DFT results

a substrate-free ZrO2 film with a thickness of 8 cation layers, cut parallel to the (101) plane of the polar Pca21 crystal (polar axis along c, 1×2 cell, OH⁻ added to the positive face and H⁺ to the negative face, 1 of each per 74 Å² cell) was studied in r²SCAN+rVV10 (remark: not checked against measurements), where its average cation Bader charge in cation layer 7 (counted from the positive polar surface) equals 2.67 e and its average cation Bader charge in cation layer 8 (counted from the positive polar surface) equals 2.61 e.
Within HISS, oxygen interstitial (O_i) in amorphous In-Ga oxide with In:Ga = 1:2 (site with a peroxide configuration at q = 0, O–Ga and O–In bonds of 1.95 and 2.25 Å on one O and 1.97 and 2.30 Å on the other, respectively, E_F at the CBM, referenced to ½O2) (remark: a learned potential made the glass; not checked against measurements, and a related check on crystals missed; a single hole may be bound too weakly; one site in one model; includes a lasting rearrangement of the glass; a lower form of another sort isn't counted) is found to have a defect formation energy, q = -1 of -0.19 eV.
Within r²SCAN on HSE06 geometries, Os on Ga's site in InGaZnO4 (P2/m) (Ga and Zn ordered in rows, charge +3, spin 1, about Cs symmetry, nucleus: O with 1 Os at 1.76 Å and 2 Zn at 2.15 Å, 1.76 Å from the atom with the most spin) is found to have a ¹⁷O nuclear quadrupole coupling e²Qq/h of 6.25 MHz and a local spin population from Voronoi analysis of 0.160 electrons.
Within r²SCAN+rVV10, the etch step (*O)3SiF + CF4(g) → (*O)2SiF2 + *OCF3 (CF4 breaking the Si-O back bond) on α-cristobalite SiO2(101) with 4.9 F per nm² (1.63 nm² cell) is found to have a vibrational zero-point correction to ΔE‡ with respect to the pre-reaction adsorption complex of -0.03 eV, a ΔE_ZPE of the transition state vs. separated reactants of -0.02 eV, a ΔE_ZPE of adsorption into the pre-reaction state of 0.01 eV and a ΔZPE_rxn (separated reactants → product) of 0.03 eV.
Within r²SCAN-D4//ωB97X-D3(BJ), the gas-phase dissociative ionization e⁻ + InMe(OSiH3) → In(OSiH3) + CH3⁺ + 2 e⁻ (remark: not checked against measurements) is found to have a thermochemical threshold at 0 K of 10.69 eV.
the gas-phase dissociative ionization e⁻ + AsCl2(OEt) → AsCl(OEt) + Cl⁺ + 2 e⁻ was studied in PBE0-D3(BJ)//ωB97X-D3(BJ) (remark: not checked against measurements), where its thermochemical threshold at 0 K equals 16.37 eV.
gaseous CH3C(O)NCH2 was studied in PBE0-D3(BJ), where its C-H bond distance equals 1.09 angstrom, its nearest-neighbor C-N distance equals 1.260 angstrom, its length of the longest C-N bond equals 1.41 angstrom, its C-C distance equals 1.50 Å and its C-O bond distance equals 1.20 angstrom.
Within PBEsol (partly with r²SCAN force constants) + T-matrix and Boltzmann transport, the H(i) defect in sapphire (aluminum(III) oxide) (1×10²⁰ cm⁻³ of defects in the +1 charge state, neglecting phonon-carrier scattering) (remark: the same calculation in r2SCAN missed its lab check on dopants that give free carriers; the defect's scattering is probably a little low) is found to have a mean defect-induced phonon scattering rate at 2 THz of 0.16 ns⁻¹, a mean defect-induced phonon scattering rate at 3 THz of 0.94 ns⁻¹, a mean defect-induced phonon scattering rate at 4 THz of 3.7 ns⁻¹, a mean defect-induced phonon scattering rate at 6 THz of 39 ns⁻¹, a mean defect-induced phonon scattering rate at 8 THz of 66 ns⁻¹ and a mean defect-induced phonon scattering rate at 12 THz of 93 ns⁻¹.
Within optB88-vdW//rev-vdW-DF2, CH3NHCH2 adsorbed on Al/Co-terminated CoAl(110) (remark: the same calculation in rev-vdW-DF2 missed its lab check) is found to have a formation energy relative to CH4(g), NH3(g) and H2(g) of 1.22 eV.
Within r²SCAN-D4//ωB97X-D3(BJ), gaseous GaMe2(tBu) (name: (tert-butyl)dimethylgallium) (remark: not checked against measurements; the ion is at best metastable) is found to have an adiabatic electron affinity of 0.16 eV and a vertical photodetachment energy of the anion of 0.89 eV.
Within a collision-limit estimate on PBE0-D3(BJ), the gas-phase reaction V(NtBu)(OH)3 → V(NtBu)(OH)2 + OH (remark: not checked against measurements) is found to have an upper-bound log10 k(p→∞) at 200 °C, with k in s⁻¹ of -22.4, an upper-bound log10 k(p→∞) at 300 °C, with k in s⁻¹ of -15.1 and an upper-bound log10 k(p→∞) at 400 °C, with k in s⁻¹ of -10.0.
Within r²SCAN, Li interstitial in a-TiN (initial guess: largest voids, structure relaxed, mean across sites) (remark: a learned potential made the glass) is found to have a Bader effective charge of Li at the easiest hop's saddle, positive for electron loss of 0.85 e, a V_B(Li) at the TS of the lowest-E_a hop of 3.0 Å3, a Li magnetic moment at the saddle point of the easiest hop of 0.0 μ_B and a shortest interatomic distance to Li at the saddle point of the minimum-barrier jump of 1.97 angstrom.